DFT results

InTe in Fm-3m
functional: PW91
density of states N(E) averaged over approximately EF ± 0.2 eV: 0.457 states/eV per atom
average electron speed at the Fermi level: 10.09 10⁵ m/s